Computed values

crystal & symmetry & case & functional & volume [Å³ per atom] \\
\hline
AlScInN$_3$ & C2/c & 71% unlike-species pairs, C2 ordering & PBEsol & 10.8 \\